Computed values

Crystal  Functional  Remark  Result
bilayer Hf2PTe2  r2SCAN+rVV10  -  normal interface stiffness (K_nn) 49.9 GPa/nm; shear stiffness K_s 17.3 GPa/nm; interlayer gap between outermost atomic planes 3.353 Å
stack of two SbAsO3 monolayers  r2SCAN+rVV10  this method failed a lab check: normal stiffness  normal interface stiffness (K_nn) 73.6 GPa/nm
stack of two InSb2S4Cl monolayers  r2SCAN+rVV10  this method failed a lab check: normal stiffness  normal interface stiffness (K_nn) 87.8 GPa/nm
stack of two MnBi2Se4 monolayers  r2SCAN+rVV10  -  normal interface stiffness (K_nn) 36.6 GPa/nm; shear stiffness K_s 15.2 GPa/nm; interlayer gap between outermost atomic planes 2.893 Å
stack of two Ni2SbTe2 monolayers  r2SCAN+rVV10  -  normal interface stiffness (K_nn) 45.4 GPa/nm; shear stiffness K_s 29.2 GPa/nm; interlayer gap between outermost atomic planes 2.974 Å
bilayer CdPb2O2Cl2  r2SCAN+rVV10  this method failed a lab check: normal stiffness  normal interface stiffness (K_nn) 69.3 GPa/nm
stack of two NaNbCl6 monolayers  r2SCAN+rVV10  this method failed a lab check: normal stiffness  normal interface stiffness (K_nn) 32.0 GPa/nm
stack of two CuSe2Cl monolayers  r2SCAN+rVV10  this method failed a lab check: normal stiffness  normal interface stiffness (K_nn) 55.4 GPa/nm